Calculated properties

the gas-phase reaction Ir(hfac)(CO)2 → Ir(CO)2 + hfac (hfac: hexafluoroacetylacetonate) was studied in RPBE//PBE0-D3(BJ) (remark: not checked against measurements; spin-orbit coupling is treated only roughly), where its reaction enthalpy at 298 K equals 393.2 kJ/mol. the gas-phase reaction WEt6 + H2O → WEt5(OH) + C2H6 was studied in ωB97M(2)//PBE0-D3(BJ) (remark: not checked against measurements), where its reaction enthalpy at 298 K equals -142.5 kJ/mol. the gas-phase protolysis MoCl5 + HCOOH → Mo(HCOO)Cl4 + HCl was studied in r2SCAN-D4//ωB97X-D3(BJ) (ωB97X-V for some structures) (remark: the same calculation in ωB97M-V missed its lab check on transition metals' reaction enthalpies), where its reaction enthalpy at 298 K equals -16.3 kJ/mol. Within PBE0-D3(BJ), the gas-phase reaction Zr(NEtMe)4 + H2O → Zr(NEtMe)3(OH) + HNEtMe (remark: not checked against measurements) is found to have a reaction enthalpy at 298 K of -62.2 kJ/mol and a reaction entropy at 298 K and 1 bar of 40 J/(mol K). Ru(CO)4 + H2 → RuH2(CO)4 (gas phase, oxidative addition) was studied in ωB97M-V//ωB97X-D3(BJ) (remark: this method missed its lab check on transition metals' reaction enthalpies), where its reaction enthalpy at 298 K equals -125.7 kJ/mol, its Gibbs energy of reaction at 100 °C and 1 bar equals -78.2 kJ/mol, its Gibbs energy of reaction at 200 °C and 1 bar equals -65.3 kJ/mol, its Gibbs energy of reaction at 300 °C and 1 bar equals -52.3 kJ/mol and its Gibbs energy of reaction at 400 °C and 1 bar equals -39.2 kJ/mol. Within PBE0-D3(BJ), the gas-phase reaction BHCl2 → BHCl + Cl (remark: not checked against measurements) is found to have a reaction enthalpy at 298 K of 504.6 kJ/mol and a reaction entropy at 298 K and 1 bar of 137 J/(mol K). the gas-phase reaction V(OtBu)4 + NH3 → V(NH2)(OtBu)3 + tBuOH was studied in ωB97M-V//PBE0-D3(BJ) (remark: not checked against measurements), where its reaction enthalpy at 298 K equals 61.8 kJ/mol, its Gibbs energy of reaction at 298 K and 1 bar equals 47 kJ/mol, its Gibbs energy of reaction at 500 K and 1 bar equals 34 kJ/mol and its Gibbs energy of reaction at 700 K and 1 bar equals 20 kJ/mol. the gas-phase abstraction PtF6 + H → PtF5 + HF was studied in r2SCAN-D4//ωB97X-D3(BJ) (remark: the same calculation in ωB97M-V missed its lab check on transition metals' reaction enthalpies; strong spin-orbit coupling is left out), where its reaction enthalpy at 298 K equals -293.0 kJ/mol. the gas-phase reaction Sn(OMe)4 + H2S → Sn(OMe)3(SH) + MeOH was studied in ωB97M(2)//PBE0-D3(BJ) (remark: not checked against measurements), where its reaction enthalpy at 298 K equals -38.0 kJ/mol. Within r2SCAN-D4//ωB97X-D3(BJ), the gas-phase abstraction TaCl5 + H → TaCl4 + HCl (remark: the same calculation in ωB97M-V missed its lab check on transition metals' reaction enthalpies; strong spin-orbit coupling is left out) is found to have a reaction enthalpy at 298 K of -61.9 kJ/mol. Within PBE0-D3(BJ), the gas-phase reaction Rh(C5Me5)(cod) + H2 → RhH(cod) + C5Me5H (cod: 1,5-cyclooctadiene) (remark: not checked against measurements) is found to have a reaction enthalpy at 298 K of 213.8 kJ/mol and a reaction entropy at 298 K and 1 bar of 82 J/(mol K). Within ωB97M-V//ωB97X-D3(BJ), the gas-phase reaction Si(CH3)3(OCH3) + cyclo[NHSiH2NHSiH2] → Si(CH3)3(cyclo[NSiH2NHSiH2]) + CH3OH (second reactant: a molecular model of a silazane ring of two Si; surface modeled: silicon nitride) (remark: not checked against measurements; a structure keeps a stray imaginary mode) is found to have a reaction enthalpy at 298 K of 23.1 kJ/mol, a Gibbs energy of reaction at 100 °C and 1 bar of 20.9 kJ/mol, a Gibbs energy of reaction at 200 °C and 1 bar of 20.7 kJ/mol, a Gibbs energy of reaction at 300 °C and 1 bar of 20.6 kJ/mol and a Gibbs energy of reaction at 400 °C and 1 bar of 20.7 kJ/mol. the gas-phase ligand exchange GeCl4 + SiH(CH3)3 → GeHCl3 + SiCl(CH3)3 was studied in PBE0-D3(BJ)//ωB97X-D3(BJ) (remark: not checked against measurements), where its reaction enthalpy at 298 K equals -55.7 kJ/mol. Within PBE0-D3(BJ)//ωB97X-D3(BJ), the gas-phase conversion of WCl6 to W(NH2NH)Cl5 via protonolysis by N2H4 with release of HCl (remark: the same calculation in ωB97M-V missed its lab check on transition metals' reaction enthalpies) is found to have a reaction enthalpy at 298 K of -49.7 kJ/mol. the gas-phase reaction GeMe3(NMe2) → GeHMe3 + MeN=CH2 was studied in ωB97M(2)//PBE0-D3(BJ) (remark: not checked against measurements), where its reaction enthalpy at 298 K equals 106.0 kJ/mol. Within ωB97M-V//PBE0-D3(BJ), the gas-phase reaction AlH2(CF3) → AlH + CHF3 (remark: not checked against measurements) is found to have a reaction enthalpy at 298 K of 90.5 kJ/mol, a Gibbs energy of reaction at 298 K and 1 bar of 57 kJ/mol, a Gibbs energy of reaction at 500 K and 1 bar of 34 kJ/mol and a Gibbs energy of reaction at 700 K and 1 bar of 12 kJ/mol. Within ωB97M(2)//PBE0-D3(BJ), the gas-phase reaction SiH2Cl2 + H2O → SiH2Cl(OH) + HCl is found to have a reaction enthalpy at 298 K of -9.4 kJ/mol. the reaction TiI4(g) + SiHCl3(g) → Ti(SiCl3)I3(g) + HI(g) was studied in ωB97M-V//ωB97X-D3(BJ) (remark: not checked against measurements), where its reaction enthalpy at 298 K equals 132.3 kJ/mol, its Gibbs energy of reaction at 100 °C and 1 bar equals 137.1 kJ/mol, its Gibbs energy of reaction at 200 °C and 1 bar equals 139.1 kJ/mol, its Gibbs energy of reaction at 300 °C and 1 bar equals 141.1 kJ/mol and its Gibbs energy of reaction at 400 °C and 1 bar equals 143.2 kJ/mol. Within CCSD(T)//ωB97X-D3(BJ), IrCl(CO)3 + HCl → IrHCl2(CO)3 (gas phase, oxidative addition) (remark: the same calculation in ωB97M-V missed its lab check on transition metals' reaction enthalpies; the path may end in a higher isomer of the product) is found to have a reaction enthalpy at 298 K of -21.6 kJ/mol. Within ωB97M-V//PBE0-D3(BJ), the gas-phase reaction Ru(cymene)(chd) → Ru(cymene) + chd (chd: 1,3-cyclohexadiene, cymene: p-cymene) (remark: not checked against measurements; unsure, as CCSD(T) disagrees) is found to have a reaction enthalpy at 298 K of 343.7 kJ/mol. Within PBE0-D3(BJ)//ωB97X-D3(BJ), gas-phase ligand exchange between SiHCl3 and Al(CH3)3 to form SiHCl2CH3 and Al(CH3)2Cl (remark: not checked against measurements) is found to have a reaction enthalpy at 298 K of -94.3 kJ/mol. the gas-phase reaction Al(C2H5)2(CH3) → Al(C2H5)(CH2)(CH3) + CH3 was studied in r2SCAN+rVV10//PBE0-D3(BJ) (remark: not checked against measurements), where its reaction enthalpy at 298 K equals 310.5 kJ/mol. Within CCSD(T)//PBE0-D3(BJ), the gas-phase reaction ZrMe4 + H2S → ZrMe3(SH) + CH4 (remark: not checked against measurements) is found to have a reaction enthalpy at 298 K of -144.8 kJ/mol. the gas-phase abstraction Ir(EtCp)(chd) + OH → Ir(cyclo[C(CHCH3)CHCHCHCH])(chd) + H2O (chd: 1,3-cyclohexadiene) was studied in PBE0-D3(BJ)//ωB97X-D3(BJ) (remark: the same calculation in ωB97M-V missed its lab check on transition metals' reaction enthalpies), where its reaction enthalpy at 298 K equals -119.1 kJ/mol. Within CCSD(T)//ωB97X-D3(BJ), gas-phase ligand exchange between AlCl3 and Al(C2H5)3 to form Al(C2H5)Cl2 and Al(C2H5)2Cl (remark: not checked against measurements) is found to have a reaction enthalpy at 298 K of -35.7 kJ/mol. the gas-phase reaction cyclo[C(CH3)CH2CH2CHCHCH] → cyclo[C(CH3)CHCH2CHCHCH] + H was studied in r2SCAN+rVV10//PBE0-D3(BJ) (remark: not checked against measurements), where its reaction enthalpy at 298 K equals 291.3 kJ/mol. the reaction NbCl5(g) + SiHCl3(g) → Nb(SiCl3)Cl4(g) + HCl(g) was studied in r2SCAN-D4//ωB97X-D3(BJ) (remark: not checked against measurements), where its reaction enthalpy at 298 K equals 107.8 kJ/mol. Within ωB97M-V//ωB97X-D3(BJ), the gas-phase reaction MoO2Br2 + SiH(OSiH3)3 → Mo(OSi(OSiH3)3)(OH)Br2 (second reactant: a molecular model of a hydride; surface modeled: silica) (remark: not checked against measurements; the new group bends back onto the metal, which a surface may not allow) is found to have a reaction enthalpy at 298 K of -161.2 kJ/mol, a Gibbs energy of reaction at 100 °C and 1 bar of -96.7 kJ/mol, a Gibbs energy of reaction at 200 °C and 1 bar of -78.5 kJ/mol, a Gibbs energy of reaction at 300 °C and 1 bar of -60.4 kJ/mol and a Gibbs energy of reaction at 400 °C and 1 bar of -42.4 kJ/mol. Within ωB97M(2)//PBE0-D3(BJ), the gas-phase reaction Hf(MeCp)(OiPr)3 → Hf(MeCp)(OH)(OiPr)2 + propene (remark: not checked against measurements) is found to have a reaction enthalpy at 298 K of 74.8 kJ/mol. the gas-phase conversion of TaF5 to Ta(NH2NH)F4 via protonolysis by N2H4 with release of HF was studied in ωB97M-V//ωB97X-D3(BJ) (remark: this method missed its lab check on transition metals' reaction enthalpies), where its reaction enthalpy at 298 K equals 29.1 kJ/mol, its Gibbs energy of reaction at 100 °C and 1 bar equals 38.6 kJ/mol, its Gibbs energy of reaction at 200 °C and 1 bar equals 40.8 kJ/mol, its Gibbs energy of reaction at 300 °C and 1 bar equals 42.7 kJ/mol and its Gibbs energy of reaction at 400 °C and 1 bar equals 44.4 kJ/mol. Within ωB97M-V//PBE0-D3(BJ), the gas-phase reaction W(OEt)6 → W(OH)(OEt)5 + C2H4 (remark: not checked against measurements) is found to have a reaction enthalpy at 298 K of 69.4 kJ/mol, a Gibbs energy of reaction at 298 K and 1 bar of 18 kJ/mol, a Gibbs energy of reaction at 500 K and 1 bar of -19 kJ/mol and a Gibbs energy of reaction at 700 K and 1 bar of -55 kJ/mol. the gas-phase reaction WO2Br2 → WOBr2 + O was studied in PBE0-D3(BJ) (remark: not checked against measurements; a ground state's spin is unsure), where its reaction enthalpy at 298 K equals 656.8 kJ/mol and its reaction entropy at 298 K and 1 bar equals 159 J/(mol K).